Calculated properties

C10H8BrN3O2 [P-1] / r2SCAN+rVV10 / shear elastic modulus 5.7 GPa / Young's modulus E 14.9 GPa / transverse contraction ratio 0.31 / mass density 1.90 g/cm^3 / K 12.3 GPa / universal anisotropy index A^U 5.0
Ti3FeAl3Si2 [P-62m] / r2SCAN meta-GGA / shear elastic modulus 81.2 GPa / Young's modulus E 202 GPa / transverse contraction ratio 0.25 / mass density 4.22 g/cm^3 / K 132 GPa / universal anisotropy index A^U 0.30
Ba3GeS5 [Pnma] / r2SCAN+rVV10 / shear elastic modulus 22.6 GPa / Young's modulus E 58.0 GPa / transverse contraction ratio 0.28 / mass density 4.34 g/cm^3 / K 43.5 GPa / universal anisotropy index A^U 0.14; vs measured: density = 4.329 g/cm³ (orthorhombic, single crystal, calculated from lattice parameters, X-ray)
SrCdGeS4 [Ama2] / r2SCAN+rVV10 / shear elastic modulus 22.4 GPa / Young's modulus E 57.0 GPa / transverse contraction ratio 0.27 / mass density 3.92 g/cm^3 / K 40.4 GPa / universal anisotropy index A^U 0.35; vs measured: density = 3.908 g/cm³ (orthorhombic, calculated from lattice parameters)